Compound; Space group; System; Functional; Remark; Result
O-decorated Σ9 (114)[1-10] symmetric tilt grain boundary in fcc Rh; -; interstitial, 3.26 solute atoms per nm²; r²SCAN; -; "shortest O–Rh interatomic distance 1.98 Å; Bader charge on the oxygen solute -0.86 e; additional expansion perpendicular to the boundary plane vs. the clean boundary 0.29 Å"
α-cristobalite SiO2(101) with 4.9 single silanols per nm²; -; "band of the bend of OH bonded to Si (mixed with the Si-O stretch of OH bonded to Si; motion of the slab's own bonds; 2 modes per cell) at the reacting site before the step O-HfI3* + H2O → O-HfI2(OH)* + HI (earlier: HfI4 binds at O-H and loses I as HI), 1.6 nm² cell"; r²SCAN+rVV10; such values missed their lab check in r2SCAN+rVV10; "minimum harmonic wavenumber among the band's modes 866 cm^-1; highest harmonic frequency in the band 877 cm^-1; harmonic vibrational frequency for an electric field normal to the surface 877 cm^-1; IR frequency in the harmonic approximation, with the E-field along the surface 871 cm^-1"
amorphous gallium-zinc oxide (1:2 Ga:Zn); -; "Zn atom (neighbours O at 1.90, 1.95 and 2.06 Å; H at 1.66 Å; nearest metal Zn at 2.92 Å; 1.66 Å from the defect) at interstitial H (charge -1; as H on metal; nearest metals Zn at 1.7 Å, Ga at 1.7 Å, Zn at 2.7 Å, Zn at 3.0 Å and Zn at 3.1 Å)"; HSE06 ΔSCF on r²SCAN geometries; "not checked against measurements; a learned potential made the glass; usually not the lowest form at this charge; without the cell's charged background, about 0.2 eV higher per unit of positive charge"; XPS chemical shift ΔEb of the Zn 2p level relative to its mean in the defect-free film -0.10 eV
bare cubic TaN(100), distorted; -; "C atom (bonded to 3 H and C; one of 4 alike) of intact adsorbed SiH2(NEt2)2, coverage 0.65 per nm²"; r²SCAN+rVV10; "the thin slab distorts; the surface is metastable, as it has a lower form"; "d_C-H 1.09 Å; C–C bond length 1.52 Å; height z (z = 0 at the top heavy atom of the adsorbate-free surface) 3.8 Å"
solid Pd(C11H11N2)(hfac) (C11H11N2 has SMILES Cc1cc(C)c(-c2ccccn2)[n-]1); -; molecular crystal, space group P21/c, 4 formula units per primitive cell, an ordered model of a disordered crystal; rev-vdW-DF2; -; "calculated density 1.983 g/cm³; unique-axis lattice constant 21.394 Å"
amorphous phase of In-Ga-Zn-O with 1:1:4 cation stoichiometry; -; "Zn atom (bonded to 5 O; 3.73 Å from the defect) at an O vacancy with one H 2.1 Å away (charge -1; as H on metal; the missing O was bonded to 1 Ga and 2 Zn; the metals nearest to the vacant site are Ga at 1.5 Å, Zn at 1.6 Å, Zn at 1.9 Å, Ga at 3.3 Å and Zn at 3.4 Å)"; HSE06 on r²SCAN geometries; "such values missed their lab check; a learned potential made the glass; it may ionize in a larger cell; metals trap two of the electrons, and in HSE06 such forms are almost never as stable as charge +1"; ⁶⁷Zn quadrupolar coupling constant C_Q 17.5 MHz
LiTaO3; R3c; cleavage on the (10-11) plane, LiNbO3-type structure, a corrugated cut whose sides interlock by 0.60 Å, with O outermost on both sides; r²SCAN; -; longitudinal elastic constant normal to the plane 247 GPa
protonolysis reaction TaClI4(g) + HCl(g) → TaCl2I3(g) + HI(g); -; -; transition-state theory with Eckart tunneling on r²SCAN-D4//ωB97X-D3(BJ); the same calculation in ωB97M-V missed its lab check on rates; "decadic logarithm of the reaction rate constant in cm³ per molecule per second at 100 °C in the high-pressure limit -14.3; decadic logarithm of the reaction rate constant in cm³ per molecule per second at 200 °C in the high-pressure limit -14.1; decadic logarithm of the reaction rate constant in cm³ per molecule per second at 300 °C in the high-pressure limit -13.8; decadic logarithm of the reaction rate constant in cm³ per molecule per second at 400 °C in the high-pressure limit -13.7"
C; Fd-3m; Ni on C's site, charge +2, no free-carrier scattering, 1e20 defects/cm³; HSE06 (partly with r²SCAN force constants) + T-matrix and Boltzmann transport; "the same calculation in r2SCAN missed its lab check on dopants that give free carriers; from a small supercell, whose images affect the defect strongly"; "mean phonon-defect scattering rate τ⁻¹ at 4 THz from the force-constant perturbation VK alone 0.30 ns⁻¹; mean phonon-defect scattering rate τ⁻¹ at 6 THz from the force-constant perturbation VK alone 1.8 ns⁻¹; mean phonon-defect scattering rate τ⁻¹ at 8 THz from the force-constant perturbation VK alone 7.6 ns⁻¹; mean phonon-defect scattering rate τ⁻¹ at 12 THz from the force-constant perturbation VK alone 290 ns⁻¹; mean phonon-defect scattering rate τ⁻¹ at 16 THz from the force-constant perturbation VK alone 110 ns⁻¹; mean phonon-defect scattering rate τ⁻¹ at 24 THz from the force-constant perturbation VK alone 100 ns⁻¹"
perovskite BaZrO3 with 1 Zr replaced by Ta and 1 O by N in a supercell of 8 formula units; -; lowest arrangement found, stress-free, space group P4; r²SCAN+rVV10; "not checked against measurements; its symmetry isn't settled"; "average Ba–ligand bond length 2.957 Å; minimum bond length around Ba 2.897 Å; Ba effective coordination number 12.0; largest Ba displacement magnitude u_max from ideal positions 0.04 Å; average Zr–ligand bond length 2.099 Å; minimum bond length around Zr 2.080 Å"
(10-10)-oriented AlN whose outermost Al atoms each carry one OH and whose outermost N atoms each carry one H; -; adsorbed product of the step O-H* + WF6 → O-WF5* + HF, coverage 1.08 per nm²; r²SCAN on r²SCAN+rVV10 geometries; "the surface is metastable, as it has a lower form; the product may have lower forms"; vacuum-level shift upon adsorption (vs. the adsorbate-free surface) 0.87 eV
CCH2NH2 adsorbed on the Co/Si-terminated CoSi2(110) surface; -; -; rev-vdW-DF2; -; N–H bond distance in the adsorbate 1.02 Å
gaseous WO(NMe2); -; name: (dimethylamido)oxotungsten; binary-encounter-Bethe (BEB) theory on G0W0 levels//ωB97X-D3(BJ); not checked against measurements; "maximum total electron ionization cross section σ_max 15.8 Å²; electron energy at the ionization cross section maximum 74 eV"
bixbyite In2O3; Ia-3; Hg on In's site, charge 0, spin 1/2, on the In site with 6 O at a mean 2.19 Å, about C2 symmetry, nucleus: In with 6 O at 2.16 to 2.19 Å, 2.19 Å from the atom with the most spin, mean of 2 alike; PBEsol on HSE06 geometries; -; "CQ(¹¹⁵In) 153 MHz; spin density integrated over the atom's Voronoi cell 0.001 electrons"
protonolysis reaction TaH2F3(g) + H2(g) → TaH3F2(g) + HF(g); -; -; CCSD(T)//ωB97X-D3(BJ); the same calculation in ωB97M-V missed its lab check on transition metals' reaction enthalpies; molar reaction enthalpy ΔrH at T = 298 K 151.1 kJ mol⁻¹
MnCl2(10-14); -; reaction Mn* + 2 Cl* + 2 CH3CN(g) → Mn vacancy + MnCl2(CH3CN)2(g) at a top Mn atom (originally bonded to 5 Cl), 1.58 nm² cell; r²SCAN+rVV10; not checked against measurements; energy change of the overall reaction per etched atom 1.19 eV
single H atom inserted into amorphous W4N; -; in one cell, at the highest saddle of the easiest endless path, with nearby atoms W 1.70, W 1.77, W 1.80 Å away, without zero-point energy; PBEsol on rescaled r²SCAN geometries; "not checked against measurements; for H in metallic glasses such barriers are mostly above the measured ones; a learned potential made the glass"; "per-atom permeation barrier relative to gaseous H2 0.60 eV; diffusion barrier 0.92 eV"
monoclinic hafnium oxide; P2_1/c; Zr_Hf-Zr_Hf complex, charge -1, spin 1/2, about C1 symmetry, nucleus: Hf with 7 O at 2.05 to 2.25 Å, 5.76 Å from the atom with the most spin; PBEsol on HSE06 geometries; "hardly checked against measurements for such a metal; the isotropic part lacks core polarization"; "¹⁷⁷Hf isotropic hyperfine parameter a_iso 14.7 MHz; dipolar ¹⁷⁷Hf hyperfine coupling constant T (A∥ = a_iso + 2T) -0.44 MHz"
bare RuAl(110) surface; -; "C atom (bonded to H, 2 C and Ru; C-C 1.42 to 1.43 Å, C-Ru 2.30 Å; one of 5 alike) of intact adsorbed RuCp2, coverage 1.00 per nm²"; r²SCAN on r²SCAN+rVV10 geometries; "partly dissociated, with a bond stretched by over 18%; at best metastable, as a reacted form is lower"; "ground-state QTAIM charge of C -0.12 e; atoms-in-molecules (AIM) charge on C with the core vacancy present and its charge counted -1.25 e; adsorbate Bader electron gain in the core-hole state (overstates charge transfer) 0.83; range of initial-state C 1s core-level shifts among like atoms (max − min) 0.45 eV"
polar orthorhombic (Pca21) Hf0.5Zr0.5O2 with Si on 3.12% of the cation sites and Ce on 3.12% of the cation sites; -; stress-free, one quasi-random Hf15Zr15SiCeO64 cell, lowest unconstrained path found for polarization reversal in 32 formula units; HSE06 on r²SCAN+rVV10 geometries; not checked against measurements; polarization reversal barrier 10.3 meV per formula unit
4H-SiC(000-1), with one H on each top C atom; -; etch step (*Si)3CH + HF(g) → (*Si)3CF + H2(g) (HF replacing H), 0.98 nm² cell; r²SCAN+rVV10; "not checked against measurements; on the hexagonally stacked one of this polytype's two terraces"; "initial-state adsorption energy Ead (negative for binding) -0.21 eV; net energy change from isolated reactants to isolated products 1.38 eV; ΔE (separated reactants → adsorbed products) 1.33 eV; E_des of the gaseous product 0.05 eV"
the gas-phase ligand exchange BH2CH3 + SiH4 → BH3 + SiH3CH3; -; -; ωB97M-V//ωB97X-D3(BJ); not checked against measurements; "molar reaction enthalpy ΔrH at T = 298 K 15.4 kJ mol⁻¹; Gibbs free energy of reaction at 100 °C and 1 bar 18.7 kJ mol⁻¹; Gibbs free energy of reaction at 200 °C and 1 bar 19.4 kJ mol⁻¹; Gibbs free energy of reaction at 300 °C and 1 bar 20.1 kJ mol⁻¹; Gibbs free energy of reaction at 400 °C and 1 bar 20.8 kJ mol⁻¹"
reaction Ir(Me-amd)(CO)2* → Ir(CO)2* + Me-amd* on Ir(111) precovered with 11.2 Al per nm²; -; 1.61 nm² cell, Me-amd: N,N'-dimethylacetamidinate; RPBE//rev-vdW-DF2; "the surface itself rearranges; the search may have missed a lower arrangement of the layer; it binds differently on the clean surface"; difference in gas-referenced transition-state energy between the covered and clean surfaces (covered − clean) -1.33 eV
Sn_Zn-doped MgZnO2 (Pmc21) at 6.25% site fraction, 1.3×10²¹ Sn/cm³; -; ordered alloy, periodic array of neutral dopants, at the undoped r2SCAN lattice, no spin-orbit coupling; LAK on r²SCAN geometries; not checked against measurements; "ΔE on doping of the lowest split VBM level -0.249 eV; weight of the lowest split VBM level in the spectral function 7 %; doping-induced shift of the second-lowest sublevel of the split valence band edge 0.010 eV; SW of the 2nd-lowest VBM sublevel 77 %"